Ge_i in amorphous Al2O3, charge 0, mean over cells' lowest sites / r²SCAN (remark: this method missed its lab check; a learned potential made the glass) / distance from Ge to its nearest atom 2.00 Å
the gas-phase reaction GeEt → Ge + Et / a collision-limit estimate on CCSD(T)//PBE0-D3(BJ) (remark: not checked against measurements) / log10 of an upper bound on the high-pressure rate constant in s⁻¹ (200 °C) -8.8 / log10 of an upper bound on the high-pressure rate constant in s⁻¹ (300 °C) -4.4 / log10 of an upper bound on the high-pressure rate constant in s⁻¹ (400 °C) -1.3
amorphous In-Zn-O with In:Zn = 1:2, O atom (bonded to 1 In and 3 Zn; 2.96 Å from the defect) at an O vacancy holding two H (charge +2; as one H on metal and a hydroxyl; the missing O was bonded to 2 In and 2 Zn; nearest metals Zn at 2.0 Å, In at 2.1 Å, In at 2.6 Å, Zn at 3.0 Å and Zn at 3.0 Å) / HSE06 on r2SCAN geometries (remark: such values missed their lab check; a learned potential made the glass) / quadrupole coupling C_Q of ¹⁷O -2.19 MHz
AlN(0001) with 3/4 ML NH2 and 1/4 ML NH3 on the top-layer Al atoms, reaction RuCpEt(CO)2 → Ru(C5H5)Et(CO)* + CO (RuCpEt(CO)2 = dicarbonyl(cyclopentadienyl)(ethyl)ruthenium), 1.00 nm² cell, gas at 10 Pa / transition-state theory on rev-vdW-DF2//r2SCAN+rVV10 (remark: this method missed its lab check on sticking probabilities; a lower path may exist; the polar slab has an unscreened field) / Arrhenius activation energy of the reaction from the adsorbed state (250 °C) 2.16 eV / log10 of the rate constant of the reaction from the adsorbed state in s⁻¹ (250 °C) -7.0 / log10 of the reverse rate constant in s⁻¹ (250 °C) 7.7 / log10 of the reaction probability per collision (250 °C) -20.7
clean TiN(100) surface, reaction [C4H7O]* + Mo(cht)(CO)3 → [C4H7O]Mo(cht)(CO)2* + CO (Mo(cht)(CO)3 = tricarbonyl(cycloheptatriene)molybdenum) at a full inhibitor layer of butanal (bound by butanal → C4H7O* + ½ H2; 5.6 per nm²), less one molecule per cell,, 1.78 nm² cell / r2SCAN+rVV10 (remark: not checked against measurements; the separated products may be too high) / reaction energy (from the separated reactants to the separated products) 1.53 eV
gaseous Cu(allyl) / ωB97M-V//PBE0-D3(BJ) / ground-state spin multiplicity 1
wurtzite AlN doped with 25% Er on the cation sites, stress-free, one quasi-random Al36Er12N48 cell / r2SCAN+rVV10 (remark: not checked against measurements) / lattice constant a 3.274 Å / lattice constant c 5.107 Å
Al3Sc (Pm-3m, no. 221), point defect In_Al, rich limits set by the pure elements or spontaneous vacancies, ignoring other compounds / optB86b-vdW on r2SCAN geometries (remark: not checked against measurements) / solution energy (Al-rich, In from bulk In) 0.49 eV / solution energy (Sc-rich, In from bulk In) -0.15 eV
B_Ga substitutional defect at the 180° DW on (21-30) in wz-GaN, an IDB* with a kink every 2½ cells, whose step moves those kinks, charge 0, one defect per 87 Å² of wall / HSE06 on r2SCAN+rVV10 geometries (remark: not checked against measurements) / barrier for the wall to step through the defect (easier direction) 0.999 eV / barrier for the wall to step through the defect (harder direction) 1.001 eV / highest overall climb for the wall to pass the defect (easier direction) 1.419 eV / highest overall climb for the wall to pass the defect (harder direction) 1.419 eV / barrier for the same area of wall without the defect 1.137 eV
conversion of adsorbed NiCl2 and adsorbed SiI3 into adsorbed NiCl and adsorbed SiClI3 on Ni/Si-terminated NiSi(111) / rev-vdW-DF2 (remark: this method puts whole depositions too far uphill) / reaction energy (each species adsorbed separately) 1.02 eV
gas-phase dissociation MoO(Me-amd)⁻ → MoO⁻ + Me-amd, Me-amd: N,N'-dimethylacetamidinato / ωB97M-V//ωB97X-D3(BJ) (remark: not checked against measurements; a ground state's spin is unsure) / dissociation energy at 0 K 3.75 eV
gas-phase dissociation GaMe2(SH)⁻ → GaMe2⁻ + SH / ωB97M-V//ωB97X-D3(BJ) (remark: not checked against measurements) / dissociation energy at 0 K 3.00 eV
non-crystalline InGaZnO4 formed by cooling at 270 kelvin per picosecond, In atom (bonded to 5 O; to 6 O without the defect; 3.61 Å from the defect) at interstitial H (charge -1; as a hydroxyl; nearest metals Ga at 2.3 Å, Ga at 2.8 Å, In at 3.3 Å, In at 3.3 Å and In at 3.6 Å) / r²SCAN (remark: not checked against measurements; a learned potential made the glass; metals trap two of the electrons, and in HSE06 such forms are almost never as stable as charge +1; without the cell's charged background, about 0.2 eV higher per unit of positive charge; with the core hole its sign may differ) / initial-state In 1s binding-energy shift (relative to its element's mean in the defect-free film) -0.30 eV / initial-state In 1s binding-energy shift (relative to the same atom without the defect) -0.06 eV
AlMe2Cl adsorbed on bare β-Si3N4(10-10), coverage 0.76 per nm², reacted: split into AlCH3 (on N), CH3 (on Si) and Cl (on Si), 1 Al-C and 1 Al-Cl bonds opened / ωB97M-V//r2SCAN+rVV10 (remark: not checked against measurements; counts from the monomer, though the vapour can be largely dimers) / reactive adsorption energy from the gas (negative if exothermic) -7.58 eV
cubic Laves phase LaNi2, r2SCAN structure / PBEsol + Boltzmann transport with a constant mean free path (remark: the same calculation in r2SCAN missed its lab check) / ordinary weak-field Hall coefficient at 295 K (negative if electron-like) 2.96 ×10⁻¹⁰ m³/C
NH3 adlayer on Si-terminated NiSi2(111), 1.15 nm² cell / r2SCAN+rVV10//rev-vdW-DF2 (remark: not checked against measurements) / mean adsorption energy per adsorbate (negative if bound) (0.9 per nm²) -0.95 eV / mean adsorption energy per adsorbate (negative if bound) (3.5 per nm²) -0.67 eV / mean adsorption energy per adsorbate (negative if bound) (4.3 per nm²) -0.54 eV / mean adsorption energy per adsorbate (negative if bound) (5.2 per nm²) -0.42 eV